Relaxed structures from a DFT study of Al(N(CH3)2)Cl2 adsorbed on Al-terminated Ni2Al3(10-11)

They can include metastable forms and reference structures, such as a clean host or a free molecule. Learned potentials proposed many of the starting structures, and made any amorphous part.

A slab (Al61C2Cl2H6NNi30), relaxed in rev-vdW-DF2 with the first 50 atoms held:
102
Lattice="11.7163 0 0 -5.5533 10.3166 0 0 0 25" pbc="T T F"
Al 5.361 1.13 6
Al 1.908 3.193 6
Al -1.546 5.256 6
Al 6.716 7.32 6
Al 3.262 9.383 6
Al 2.685 0.572 6.107
Al 8.154 1.882 6.054
Al -0.769 2.635 6.107
Al 4.7 3.946 6.054
Al 7.493 4.698 6.107
Al 1.246 6.009 6.054
Al 4.039 6.762 6.107
Al -2.208 8.072 6.054
Al 0.585 8.825 6.107
Al 6.055 10.136 6.054
Ni 9.837 0.777 7.418
Ni 6.383 2.841 7.418
Ni 2.929 4.904 7.418
Ni -0.524 6.967 7.418
Ni -3.978 9.031 7.418
Ni 7.162 0.221 7.528
Ni 3.708 2.284 7.528
Ni 0.254 4.348 7.528
Ni -3.2 6.411 7.528
Ni 5.063 8.474 7.528
Al 2.598 0.427 8.839
Al -0.856 2.49 8.839
Al 7.407 4.553 8.839
Al 3.953 6.617 8.839
Al 0.499 8.68 8.839
Al 5.391 1.179 8.892
Al 8.184 1.932 8.946
Al 1.937 3.243 8.892
Al 4.73 3.995 8.946
Al -1.517 5.306 8.892
Al 1.276 6.059 8.946
Al 6.746 7.369 8.892
Al -2.178 8.122 8.946
Al 3.292 9.433 8.892
Al 6.085 10.185 8.946
Ni 7.074 0.074 10.257
Ni 3.62 2.138 10.257
Ni 0.166 4.201 10.257
Ni -3.287 6.264 10.257
Ni 4.975 8.328 10.257
Ni 0.945 1.582 10.366
Ni 9.207 3.645 10.366
Ni 5.753 5.708 10.366
Ni 2.299 7.771 10.366
Ni -1.155 9.835 10.366
Al 1.214 5.923 11.641
Al -2.258 7.987 11.635
Al 5.996 10.065 11.642
Al 2.618 0.46 11.714
Al 5.424 1.239 11.717
Al 8.085 1.789 11.707
Al -0.857 2.499 11.701
Al 4.656 3.849 11.686
Al 3.968 6.635 11.715
Al 0.52 8.713 11.714
Al 1.959 3.291 11.768
Al 7.43 4.588 11.753
Al -1.475 5.343 11.75
Al 6.762 7.424 11.754
Al 3.324 9.478 11.768
Ni 0.846 1.396 13.187
Ni 9.106 3.468 13.2
Ni 5.646 5.544 13.195
Ni -0.453 7.05 13.248
Ni 2.185 7.592 13.192
Ni -1.275 9.629 13.182
Ni 9.833 0.906 13.327
Ni 6.444 2.922 13.273
Ni 3.027 4.968 13.308
Ni -3.942 9.14 13.253
Al 5.375 1.109 14.346
Al -0.67 2.749 14.409
Al -1.539 5.252 14.433
Al 1.098 5.7 14.403
Al 6.689 7.336 14.443
Al -2.399 7.764 14.391
Al 5.849 9.873 14.399
Al 2.741 0.614 14.478
Al 1.995 3.133 14.457
Al 4.075 6.878 14.458
Al 0.589 8.866 14.48
Al 3.155 9.441 14.45
Al 4.663 3.777 14.624
Al 7.54 4.797 14.556
Al 8.036 1.821 14.757
N 7.974 2.101 16.773
H 9.959 2.888 16.936
Al 7.26 3.951 16.911
Cl 4.919 3.799 17
H 6.131 1.078 17.128
H 9.833 1.112 17.157
H 7.589 0.101 17.439
C 9.341 2.079 17.362
C 7.155 1.112 17.524
H 9.297 2.234 18.451
H 7.111 1.393 18.59
Cl 7.756 4.668 18.874

A slab (Al61C2Cl2H6NNi30), relaxed in rev-vdW-DF2 with the first 50 atoms held:
102
Lattice="11.7163 0 0 -5.5533 10.3166 0 0 0 25" pbc="T T F"
Al 5.361 1.13 6
Al 1.908 3.193 6
Al -1.546 5.256 6
Al 6.716 7.32 6
Al 3.262 9.383 6
Al 2.685 0.572 6.107
Al 8.154 1.882 6.054
Al -0.769 2.635 6.107
Al 4.7 3.946 6.054
Al 7.493 4.698 6.107
Al 1.246 6.009 6.054
Al 4.039 6.762 6.107
Al -2.208 8.072 6.054
Al 0.585 8.825 6.107
Al 6.055 10.136 6.054
Ni 9.837 0.777 7.418
Ni 6.383 2.841 7.418
Ni 2.929 4.904 7.418
Ni -0.524 6.967 7.418
Ni -3.978 9.031 7.418
Ni 7.162 0.221 7.528
Ni 3.708 2.284 7.528
Ni 0.254 4.348 7.528
Ni -3.2 6.411 7.528
Ni 5.063 8.474 7.528
Al 2.598 0.427 8.839
Al -0.856 2.49 8.839
Al 7.407 4.553 8.839
Al 3.953 6.617 8.839
Al 0.499 8.68 8.839
Al 5.391 1.179 8.892
Al 8.184 1.932 8.946
Al 1.937 3.243 8.892
Al 4.73 3.995 8.946
Al -1.517 5.306 8.892
Al 1.276 6.059 8.946
Al 6.746 7.369 8.892
Al -2.178 8.122 8.946
Al 3.292 9.433 8.892
Al 6.085 10.185 8.946
Ni 7.074 0.074 10.257
Ni 3.62 2.138 10.257
Ni 0.166 4.201 10.257
Ni -3.287 6.264 10.257
Ni 4.975 8.328 10.257
Ni 0.945 1.582 10.366
Ni 9.207 3.645 10.366
Ni 5.753 5.708 10.366
Ni 2.299 7.771 10.366
Ni -1.155 9.835 10.366
Al 8.098 1.795 11.641
Al 4.651 3.856 11.633
Al 1.189 5.931 11.64
Al 6.007 10.059 11.635
Al 2.615 0.442 11.712
Al -0.845 2.511 11.71
Al 7.423 4.585 11.725
Al 3.972 6.633 11.703
Al 6.768 7.447 11.704
Al -2.259 7.974 11.698
Al 0.496 8.682 11.7
Al 5.41 1.212 11.774
Al 1.962 3.282 11.768
Al -1.485 5.35 11.786
Al 3.313 9.469 11.773
Ni 0.83 1.404 13.183
Ni 9.079 3.455 13.195
Ni 2.97 4.996 13.25
Ni 5.644 5.494 13.188
Ni 2.217 7.591 13.17
Ni -1.267 9.643 13.241
Ni 9.894 0.839 13.262
Ni 6.432 2.918 13.263
Ni -0.503 7.074 13.292
Ni -3.889 9.118 13.268
Al 6.792 7.258 14.318
Al 7.996 1.591 14.412
Al 4.507 3.658 14.398
Al 1.1 5.795 14.415
Al 0.664 8.894 14.426
Al 5.916 9.826 14.393
Al 2.717 0.673 14.461
Al 5.353 1.116 14.473
Al -0.761 2.665 14.465
Al 1.841 3.214 14.464
Al -1.528 5.209 14.496
Al 4.122 6.824 14.45
Al 3.282 9.342 14.485
Al 7.502 4.707 14.562
Al -2.33 7.891 14.706
N -2.347 7.757 16.738
Al -2.289 5.774 16.843
H -0.221 7.839 16.929
Cl 7.306 4.77 16.961
H 7.263 7.955 17.015
H -1.058 9.406 17.173
H -3.528 9.461 17.274
C -1.117 8.318 17.357
C -3.515 8.365 17.418
H -1.105 8.135 18.443
H -3.478 8.157 18.501
Cl -1.481 5.288 18.774

A slab (Al61C2Cl2H6NNi30), relaxed in rev-vdW-DF2 with the first 50 atoms held:
102
Lattice="11.7163 0 0 -5.5533 10.3166 0 0 0 25" pbc="T T F"
Al 5.361 1.13 6
Al 1.908 3.193 6
Al -1.546 5.256 6
Al 6.716 7.32 6
Al 3.262 9.383 6
Al 2.685 0.572 6.107
Al 8.154 1.882 6.054
Al -0.769 2.635 6.107
Al 4.7 3.946 6.054
Al 7.493 4.698 6.107
Al 1.246 6.009 6.054
Al 4.039 6.762 6.107
Al -2.208 8.072 6.054
Al 0.585 8.825 6.107
Al 6.055 10.136 6.054
Ni 9.837 0.777 7.418
Ni 6.383 2.841 7.418
Ni 2.929 4.904 7.418
Ni -0.524 6.967 7.418
Ni -3.978 9.031 7.418
Ni 7.162 0.221 7.528
Ni 3.708 2.284 7.528
Ni 0.254 4.348 7.528
Ni -3.2 6.411 7.528
Ni 5.063 8.474 7.528
Al 2.598 0.427 8.839
Al -0.856 2.49 8.839
Al 7.407 4.553 8.839
Al 3.953 6.617 8.839
Al 0.499 8.68 8.839
Al 5.391 1.179 8.892
Al 8.184 1.932 8.946
Al 1.937 3.243 8.892
Al 4.73 3.995 8.946
Al -1.517 5.306 8.892
Al 1.276 6.059 8.946
Al 6.746 7.369 8.892
Al -2.178 8.122 8.946
Al 3.292 9.433 8.892
Al 6.085 10.185 8.946
Ni 7.074 0.074 10.257
Ni 3.62 2.138 10.257
Ni 0.166 4.201 10.257
Ni -3.287 6.264 10.257
Ni 4.975 8.328 10.257
Ni 0.945 1.582 10.366
Ni 9.207 3.645 10.366
Ni 5.753 5.708 10.366
Ni 2.299 7.771 10.366
Ni -1.155 9.835 10.366
Al 8.126 1.797 11.645
Al 4.665 3.855 11.643
Al 1.183 5.939 11.642
Al -2.269 8.015 11.635
Al -0.828 2.522 11.744
Al 1.974 3.313 11.7
Al 7.433 4.566 11.71
Al 3.971 6.65 11.705
Al 0.496 8.71 11.713
Al 6 10.035 11.701
Al 2.629 0.486 11.775
Al 5.437 1.216 11.757
Al -1.504 5.365 11.755
Al 6.782 7.406 11.751
Al 3.308 9.478 11.755
Ni 9.889 0.845 13.25
Ni 0.836 1.387 13.232
Ni 2.994 5.008 13.225
Ni 5.65 5.516 13.185
Ni 2.173 7.583 13.197
Ni -3.945 9.115 13.246
Ni 6.443 2.928 13.257
Ni 9.117 3.435 13.259
Ni -0.472 7.058 13.255
Ni -1.31 9.658 13.276
Al 1.937 3.173 14.327
Al 5.269 1.161 14.433
Al 7.963 1.559 14.405
Al 4.552 3.712 14.431
Al 7.56 4.795 14.448
Al -1.495 5.206 14.441
Al 1.095 5.721 14.422
Al 6.671 7.319 14.433
Al -2.418 7.731 14.364
Al 0.63 8.933 14.445
Al 3.268 9.35 14.444
Al 4.078 6.832 14.456
Al -0.751 2.587 14.602
Al 5.897 9.89 14.611
Al 2.592 0.517 14.734
N 2.352 0.446 16.754
Al 0.377 0.248 16.944
H -3.049 8.634 16.889
Cl -0.559 2.421 16.972
H 2.461 2.545 17.133
H -1.492 9.511 17.078
C -2.571 9.535 17.312
H 3.994 1.67 17.389
C 2.898 1.607 17.504
H -2.701 9.495 18.405
H 2.658 1.507 18.576
Cl 6.194 9.91 18.961

A slab (Al61C2Cl2H6NNi30), relaxed in rev-vdW-DF2 with the first 50 atoms held:
102
Lattice="11.7163 0 0 -5.5533 10.3166 0 0 0 25" pbc="T T F"
Al 5.361 1.13 6
Al 1.908 3.193 6
Al -1.546 5.256 6
Al 6.716 7.32 6
Al 3.262 9.383 6
Al 2.685 0.572 6.107
Al 8.154 1.882 6.054
Al -0.769 2.635 6.107
Al 4.7 3.946 6.054
Al 7.493 4.698 6.107
Al 1.246 6.009 6.054
Al 4.039 6.762 6.107
Al -2.208 8.072 6.054
Al 0.585 8.825 6.107
Al 6.055 10.136 6.054
Ni 9.837 0.777 7.418
Ni 6.383 2.841 7.418
Ni 2.929 4.904 7.418
Ni -0.524 6.967 7.418
Ni -3.978 9.031 7.418
Ni 7.162 0.221 7.528
Ni 3.708 2.284 7.528
Ni 0.254 4.348 7.528
Ni -3.2 6.411 7.528
Ni 5.063 8.474 7.528
Al 2.598 0.427 8.839
Al -0.856 2.49 8.839
Al 7.407 4.553 8.839
Al 3.953 6.617 8.839
Al 0.499 8.68 8.839
Al 5.391 1.179 8.892
Al 8.184 1.932 8.946
Al 1.937 3.243 8.892
Al 4.73 3.995 8.946
Al -1.517 5.306 8.892
Al 1.276 6.059 8.946
Al 6.746 7.369 8.892
Al -2.178 8.122 8.946
Al 3.292 9.433 8.892
Al 6.085 10.185 8.946
Ni 7.074 0.074 10.257
Ni 3.62 2.138 10.257
Ni 0.166 4.201 10.257
Ni -3.287 6.264 10.257
Ni 4.975 8.328 10.257
Ni 0.945 1.582 10.366
Ni 9.207 3.645 10.366
Ni 5.753 5.708 10.366
Ni 2.299 7.771 10.366
Ni -1.155 9.835 10.366
Al 8.117 1.802 11.645
Al 4.646 3.857 11.636
Al -2.247 7.984 11.64
Al 5.996 10.048 11.632
Al 2.615 0.453 11.705
Al 1.975 3.289 11.733
Al 7.413 4.554 11.688
Al 1.175 5.921 11.668
Al 3.957 6.632 11.691
Al 0.499 8.689 11.717
Al 5.421 1.217 11.77
Al -0.827 2.547 11.757
Al -1.507 5.345 11.824
Al 6.772 7.409 11.769
Al 3.308 9.466 11.767
Ni 0.83 1.398 13.147
Ni 9.876 0.836 13.244
Ni 2.968 4.998 13.234
Ni 5.64 5.53 13.161
Ni 2.195 7.596 13.184
Ni -3.934 9.119 13.248
Ni -1.274 9.672 13.188
Ni 6.423 2.923 13.267
Ni 9.122 3.474 13.257
Ni -0.465 7.021 13.338
Al 7.974 1.589 14.405
Al 1.846 3.198 14.408
Al 4.508 3.689 14.403
Al 7.513 4.79 14.394
Al 4.089 6.818 14.441
Al -2.379 7.809 14.383
Al 5.909 9.883 14.425
Al 2.691 0.653 14.461
Al 5.314 1.128 14.475
Al 6.704 7.307 14.476
Al 0.617 8.907 14.458
Al 3.261 9.35 14.47
Al -0.759 2.544 14.577
Al 1.192 5.85 14.554
Al -1.557 5.237 14.665
Al 0.061 3.953 16.707
N -1.554 5.062 16.719
H 9.035 3.253 16.827
Cl 1.57 5.737 16.936
H -0.794 7.035 17.012
H 8.082 4.753 17.096
C 9.055 4.256 17.282
C -1.543 6.357 17.438
H -2.538 6.832 17.363
H 9.182 4.135 18.371
H -1.31 6.207 18.506
Cl 0.311 2.904 18.563

A slab (Al61C2Cl2H6NNi30), relaxed in rev-vdW-DF2 with the first 50 atoms held:
102
Lattice="11.7163 0 0 -5.5533 10.3166 0 0 0 25" pbc="T T F"
Al 5.361 1.13 6
Al 1.908 3.193 6
Al -1.546 5.256 6
Al 6.716 7.32 6
Al 3.262 9.383 6
Al 2.685 0.572 6.107
Al 8.154 1.882 6.054
Al -0.769 2.635 6.107
Al 4.7 3.946 6.054
Al 7.493 4.698 6.107
Al 1.246 6.009 6.054
Al 4.039 6.762 6.107
Al -2.208 8.072 6.054
Al 0.585 8.825 6.107
Al 6.055 10.136 6.054
Ni 9.837 0.777 7.418
Ni 6.383 2.841 7.418
Ni 2.929 4.904 7.418
Ni -0.524 6.967 7.418
Ni -3.978 9.031 7.418
Ni 7.162 0.221 7.528
Ni 3.708 2.284 7.528
Ni 0.254 4.348 7.528
Ni -3.2 6.411 7.528
Ni 5.063 8.474 7.528
Al 2.598 0.427 8.839
Al -0.856 2.49 8.839
Al 7.407 4.553 8.839
Al 3.953 6.617 8.839
Al 0.499 8.68 8.839
Al 5.391 1.179 8.892
Al 8.184 1.932 8.946
Al 1.937 3.243 8.892
Al 4.73 3.995 8.946
Al -1.517 5.306 8.892
Al 1.276 6.059 8.946
Al 6.746 7.369 8.892
Al -2.178 8.122 8.946
Al 3.292 9.433 8.892
Al 6.085 10.185 8.946
Ni 7.074 0.074 10.257
Ni 3.62 2.138 10.257
Ni 0.166 4.201 10.257
Ni -3.287 6.264 10.257
Ni 4.975 8.328 10.257
Ni 0.945 1.582 10.366
Ni 9.207 3.645 10.366
Ni 5.753 5.708 10.366
Ni 2.299 7.771 10.366
Ni -1.155 9.835 10.366
Al 8.1 1.803 11.64
Al 4.651 3.863 11.641
Al 1.19 5.94 11.634
Al -2.253 7.993 11.615
Al 6.02 10.051 11.629
Al 2.62 0.46 11.736
Al -0.835 2.503 11.704
Al 7.416 4.574 11.709
Al 3.95 6.641 11.711
Al 3.342 9.479 11.73
Al 5.415 1.222 11.783
Al 1.95 3.298 11.756
Al -1.495 5.341 11.761
Al 6.764 7.401 11.767
Al 0.534 8.731 11.772
Ni 9.886 0.871 13.233
Ni 0.844 1.356 13.245
Ni 6.437 2.929 13.243
Ni 9.108 3.459 13.186
Ni 2.986 4.985 13.244
Ni 5.631 5.532 13.197
Ni -0.485 7.022 13.25
Ni -3.959 9.099 13.223
Ni -1.265 9.63 13.212
Ni 2.135 7.574 13.274
Al -2.418 7.753 14.33
Al 8.014 1.664 14.437
Al -0.693 2.711 14.447
Al 1.987 3.106 14.438
Al 4.562 3.69 14.431
Al 1.055 5.638 14.383
Al 3.127 9.432 14.381
Al 5.823 9.804 14.384
Al 5.38 1.129 14.502
Al 7.517 4.747 14.466
Al -1.577 5.22 14.459
Al 4.066 6.868 14.452
Al 6.688 7.292 14.478
Al 2.689 0.49 14.579
Al 0.471 8.721 14.706
N 0.253 8.75 16.73
Al 5.079 0.277 16.866
H -1.598 7.68 16.871
Cl -2.812 10.285 16.917
H 2.211 9.528 17.1
H -0.145 6.695 17.185
H 2.088 7.746 17.193
C -0.597 7.693 17.329
C 1.57 8.694 17.425
H -0.722 7.869 18.411
H 1.433 8.772 18.515
Cl 5.533 1.024 18.825
